Simulation summary

Ti2AuAl3 (P63/mmc) by r²SCAN => mean atoms-in-molecules (AIM) basin volume for Ti 13.0 Å³, mean atoms-in-molecules (AIM) basin volume for Au 31.3 Å³, mean atoms-in-molecules (AIM) basin volume for Al 13.0 Å³
cubic ordered Ba0.75Ca0.25 (No. 225) by r²SCAN => dNN(Ba–Ba) 4.25 angstrom, shortest Ba–Ca bond length 4.25 angstrom
monoclinic Se7Si3Y10 (No. 12) by r²SCAN => bulk modulus B 77 GPa
Sc5TiZn6 (Cmmm) by r²SCAN => log-log slope of magnetic moment versus volume 0.86, bulk modulus 85.0 GPa
tetragonal Al2AuTa (No. 123) by r²SCAN => Ta 5d partial density of states at the Fermi level per eV per Ta atom 0.85, Au 5d partial density of states at the Fermi level per eV per Au atom 0.092, Al 3p partial density of states at the Fermi level per eV per Al atom 0.11
trigonal Cl6CsPuV (No. 149) by r²SCAN+U+rVV10 shifted to the HSE06 gap => photon energy hν at the 1 per micron onset of direct absorption 5.46 eV, calculated E_onset − Eg 2.63 eV, photon energy hν at the 10 per micron onset of direct absorption 6.25 eV, α at 589 nm (direct transitions only) 0.00 per μm, η_max of an ideal 0.5 μm thick solar cell (direct transitions only) 0.1 %
Nb2V3Si (R-3m) by r²SCAN => dNN(V–V) 2.45 angstrom, shortest V–Si bond length 2.55 angstrom, shortest Nb–Si bond length 2.87 angstrom
CdFe2Br8 (C2/m) by r²SCAN+U+rVV10 => number of 4d electrons per cadmium atom in filled states 10, cadmium 4d band centre (filled states only, valence band top at zero) -7.29 eV, number of 3d electrons per iron atom in filled states 5.9, iron 3d band centre (filled states only, valence band top at zero) -5.41 eV, number of 4p electrons per bromine atom in filled states 5.5, bromine 4p band centre (filled states only, valence band top at zero) -1.47 eV